Calculated properties

compound	system	method	remark	initial-state indium 1s core-electron binding energy minus its mean value in the film without defects [eV]	initial-state ΔBE(In 1s) vs. the same atom without the defect [eV]
amorphous oxide of In and Zn in the atomic ratio 1:3	In atom (bonded to 5 O; 3.67 Å from the defect) at an O vacancy holding one H (charge -1; as H on metal; the missing O was bonded to 3 In and 1 Zn; nearest metals Zn at 1.8 Å, In at 1.9 Å, Zn at 2.0 Å, In at 2.8 Å and In at 3.7 Å)	r²SCAN	not checked against measurements; a learned potential made the glass; it may ionize in a larger cell; metals trap two of the electrons, and in HSE06 such forms are almost never as stable as charge +1; includes a lasting rearrangement of the glass; without the cell's charged background, about 0.2 eV higher per unit of positive charge; with the core hole its sign may differ	-0.07	0.07
amorphous oxide of In and Ga in the atomic ratio 3:1	In atom (bonded to 5 O and 1 H; to 5 O without the defect; 2.19 Å from the defect) at an O vacancy with one H 2.3 Å away (charge -1; as H on metal; the missing O was bonded to 3 In; the metals nearest to the vacant site are In at 1.3 Å, In at 2.0 Å, In at 2.5 Å, In at 3.7 Å and In at 3.8 Å)	r²SCAN	not checked against measurements; a learned potential made the glass; the structure isn't a minimum in HSE06; it may ionize in a larger cell; metals trap two of the electrons, and in HSE06 such forms are almost never as stable as charge +1; without the cell's charged background, about 0.2 eV higher per unit of positive charge; with the core hole its sign may differ	-0.10	-0.08
amorphous In-Ga-Zn oxide (In:Ga:Zn = 2:1:1)	In atom (bonded to 5 O; to 6 O without the defect; 2.57 Å from the defect) at an O vacancy (charge 0; the missing O was bonded to 3 In and 1 Zn; nearest metals Zn at 1.5 Å, In at 2.1 Å, In at 2.1 Å, In at 2.6 Å and In at 3.5 Å)	r²SCAN	not checked against measurements; a learned potential made the glass; it may ionize in a larger cell; with the core hole its sign may differ	0.68	0.18
amorphous In-Ga oxide (In:Ga = 1:2)	In atom (with a share of the trapped electrons; neighbours O at 2.15, 2.21, 2.28 and 2.63 Å; nearest metal In at 2.77 Å; 3.51 Å from the defect) at interstitial H (charge -1; as a hydroxyl; nearest metals Ga at 2.4 Å, Ga at 2.4 Å, Ga at 2.5 Å, Ga at 2.7 Å and In at 2.9 Å)	r²SCAN	not checked against measurements; a learned potential made the glass; metals trap two of the electrons, and in HSE06 such forms are almost never as stable as charge +1; includes a lasting rearrangement of the glass; without the cell's charged background, about 0.2 eV higher per unit of positive charge; with the core hole its sign may differ	0.25	0.18